{"compound": "In6P4AsSb", "space_group": "P3m1", "system": "-2% biaxial strain in the (0001) plane", "method": "DFT (r2SCAN)", "lattice parameter a [angstrom]": 4.177, "cell length c [angstrom]": 21.34, "crystal density [g/cc]": 5.198, "mean NN distance [angstrom]": 2.580, "shortest In nearest-neighbour distance [angstrom]": 2.557, "distance from indium to the furthest atom in its first coordination sphere [angstrom]": 2.824}
{"compound": "SeS", "space_group": "No. 1", "system": "(001)-plane biaxial strain: +3%, cell clamped out of plane", "method": "DSH", "calculated direct gap Eg,dir [eV]": 3.676}
{"compound": "NiCu6Zn", "space_group": "No. 123", "system": "-0.75% biaxial strain parallel to (001)", "method": "optPBE-vdW", "DOS near EF (about ±0.2 eV) [states/eV per atom]": 0.372, "E_strain [meV per atom]": 0.596, "⟨σ∥⟩ (tension positive) [GPa]": -1.007}
{"compound": "Li7TaO6", "space_group": "No. 146", "system": "sheared by +2.25% between the [0001] and [11-20] axes", "method": "DFT (r2SCAN)", "calculated band-gap energy [eV]": 4.95}
{"compound": "FePt3Pd12", "space_group": "No. 123", "system": "under an applied pressure of 2.5 GPa", "method": "DFT (r2SCAN)", "net spin moment [Bohr magnetons per atom]": 0.54}
{"compound": "Ag2CdPbS3Te", "space_group": "No. 8", "method": "DFT (PBEsol)", "calculated band-gap energy [eV]": 0.00}
{"compound": "BaRhIrSn2", "space_group": "No. 119", "system": "(100)-plane biaxial strain: +2.4%, cell clamped out of plane", "method": "mBEEF", "DOS near EF (about ±0.2 eV) [states/eV per atom]": 0.407}
{"compound": "Ga3B5N5P3", "space_group": "No. 156", "method": "r2SCAN+D3(BJ)", "calculated band-gap energy [eV]": 0.00}
{"compound": "RhSeSO8", "space_group": "No. 8", "method": "r2SCAN+D3(BJ)", "remark": "doubtful: it relaxed to a cell whose proportions differ from the given one's by over 8%", "mean atomic volume [Å^3/atom]": 13.3}
{"compound": "Ru3NiSi4", "space_group": "No. 146", "method": "SevenNet-0 (machine-learned potential)", "remark": "without LO-TO splitting", "ω_max(Γ) [cm⁻¹]": 321}
{"compound": "Al2B6P2Sb5As", "space_group": "No. 8", "method": "hybrid DFT (HSE06)", "calculated band-gap energy [eV]": 0.00}
{"compound": "In6N2P3Sb", "space_group": "Pm", "method": "DFT (LDA)", "mean atomic volume [Å^3/atom]": 22.6}
{"compound": "PdIn8", "space_group": "I4/mmm", "method": "MS-B86bl", "remark": "doubtful: it includes the strain energy of another functional's geometry", "formation energy per atom [eV atom⁻¹]": -0.03}
{"compound": "wurtzite CdSe", "system": "sheared by +6.75% between the [11-20] and [0001] axes", "method": "hybrid DFT (HSE06)", "calculated direct gap Eg,dir [eV]": 1.414, "hole effective mass (harmonic mean over directions) [m_0]": 0.307, "E_strain [meV per atom]": 5.769, "shear stress [GPa]": 0.942, "observed": "unstrained CdSe (P63mc): band gap = 1.7 eV (300 K), hole mass = 0.6 m_e"}
{"compound": "chalcopyrite AgGaS2", "space_group": "No. 122", "method": "vdW-DF3-opt2", "formation energy per atom [eV atom⁻¹]": -0.58, "observed": "formation enthalpy = -302.8 kJ/mol (298 K, EMF)"}
{"compound": "Sc3Cu4", "space_group": "I4/mmm", "system": "+1.6% biaxial strain in the (001) plane", "method": "HISS", "net spin moment [Bohr magnetons per atom]": 0.13}